Calculated properties

We ran r2SCANh on Bi6O19Sr4 [I23, No. 197] and found that its ΔE_f is -1.55 eV/atom.
When Mo6NaSe8 [P1, No. 1] is calculated with r2SCANh, the ΔE_f is -0.72 eV/atom.
When RhSn8Ge7F48 [Fmmm] is calculated with r2SCAN0, the ΔE_f is -2.52 eV/atom.
We ran r2SCAN+rVV10 on As16Ba12Na15Pt [Cm, No. 8] and found that its ΔE_f is -0.96 eV/atom.
When Ca3Pd4As4 [Pmmm] is calculated with DFT (r2SCAN), the ΔE_f is -0.97 eV/atom.
We ran r2SCAN+U on O3VY [Pnma, No. 62] and found that its ΔE_f is -3.29 eV/atom.
When pyrochlore Ca2O7Ta2 is calculated with DFT (r2SCAN), the ΔE_f is -3.31 eV/atom.
We ran r2SCAN+rVV10 on ZrCuSiAs-type AsLaOZn and found that its ΔE_f is -2.11 eV/atom.
We ran hybrid DFT (HSE06) on LiO8Ta3 [Cmmm, No. 65] and found that its ΔE_f is -2.85 eV/atom.
We ran r2SCAN+rVV10 on O4Sn2Ti [P42/mbc, No. 135] and found that its ΔE_f is -2.27 eV/atom.
When Pt2Zn3Sn2 [P63/mmc] is calculated with DFT (r2SCAN), the ΔE_f is -0.47 eV/atom.
When Mg2O3Y [Immm, No. 71] is calculated with DFT (r2SCAN), the ΔE_f is -2.76 eV/atom.
When Al3Pd4 [R-3, No. 148] is calculated with DFT (r2SCAN), the ΔE_f is -0.83 eV/atom.
We ran DFT (r2SCAN) on BaRhF5 [C2/c] and found that its ΔE_f is -2.79 eV/atom.
We ran DFT (r2SCAN) on Ge2LiNi4 [P42/mnm, No. 136] and found that its ΔE_f is -0.28 eV/atom.
We ran DFT (r2SCAN) on HfZrO4 [P21/c] and found that its ΔE_f is -3.74 eV/atom.